DFT results

## rhombohedral Fe9Hf2Sc [R-3m, rhombohedral], uniaxial strain ε = -4.5% along [0001]
vdW-DF2 results
computed energy band gap: 0.00 eV

## NiCu3Ru5 [Imm2], +1% biaxial strain in the (001) plane
DFT (r2SCAN) results
distance from Ru to its farthest first-shell neighbor: 2.723 angstrom
strain perpendicular to the (001) plane: -0.838 %

## VW2AlC2 [P63/mmc]
DFT (r2SCAN) results
E_f: -0.24 eV atom⁻¹

## rhombohedral ordered ZnGa1.5Al0.5O4 [R-3m, rhombohedral], shear strain of +3.6% between the [1-100] and [0001] directions
MACE-MPA-0+D3(BJ) (machine-learned potential) results
strain energy Es: 2.945 meV atom⁻¹
shear stress: 2.543 GPa